Crystal & Symmetry & Case & Functional & Remark & Result \\
\hline
willemite-II Si$_{3}$N$_{4}$ & I$\bar{4}$3d, cubic & neutral vacant N site (VN), in the silicon-rich limit, using a cell of 28 atoms & rSCAN & doubtful: it includes the strain energy of another functional's geometry & formation enthalpy 3.87 eV \\
CV2 & P-3m1 & (10-10) surface, 5.0 Å film & PBE & - & density of states within about 0.2 eV of the Fermi energy 1.269 states/eV per atom \\
Nb1 O4 Ti1 & I$\bar{4}$m2, tetragonal & - & PBE & - & highest spin moment of any atom 0.463 μ_B \\
Ca3 In2 Pd4 Sr1 & P1, triclinic & - & r2SCAN & - & enthalpy of formation -0.75 eV/atom \\
Cd1 O6 Se2 Zn1 & P2$_{1}$/c, monoclinic & - & LDA & doubtful & harmonic average of the effective mass of holes over crystal directions 1.568 m0 \\
Al1 Cu3 & P2$_{1}$/m, monoclinic & (010) face, t$_{film}$ = 6.7 Å & PET-OMAD-S (machine-learned potential) & - & specific surface energy 1.74 J m⁻² \\
La1 Pd2 Pt3 & Cmmm, orthorhombic & - & PBE & doubtful: it includes the strain energy of another functional's geometry & enthalpy of formation -0.66 eV/atom \\
Bi2 S1 Sb2 Se3 Te2 & Pm, monoclinic & - & PBE+D3(BJ) & - & enthalpy of formation -0.30 eV/atom \\